DFT results

## bare TiN(100) versus amorphous SiO$_2$ with 4.1 OH per nm², initial uptake of MoOF4 after the inhibitor acetylacetone (enol) (100 Pa; a full layer wherever it stays), precursor at 10 Pa
transition-state theory on optB88-vdW//r2SCAN+rVV10 (no better than guessing on published processes) results
remark: r2SCAN+rVV10 missed its lab check on sticking probabilities; first steps on ideal surfaces, not a film's selectivity; one patch of a glass that a learned potential made; the limits are for a further step that takes 1 s or no time; the slab has a lower form; this approach missed its lab check on selectivity; uptake on TiN(100) may be too low
lower limit of lg(r_TiN(100)/r_SiO$_2$) at 250 °C: -6.7
lower limit of lg(r_TiN(100)/r_SiO$_2$) at 400 °C: -8.3
lower limit of lg(r_TiN(100)/r_SiO$_2$) at 550 °C: -9.3
upper limit of the common logarithm of the ratio of the uptake rate on the (100) surface of TiN to that on SiO$_2$ at 250 °C: 0.1
upper limit of the common logarithm of the ratio of the uptake rate on the (100) surface of TiN to that on SiO$_2$ at 400 °C: -5.3
upper limit of the common logarithm of the ratio of the uptake rate on the (100) surface of TiN to that on SiO$_2$ at 550 °C: -4.4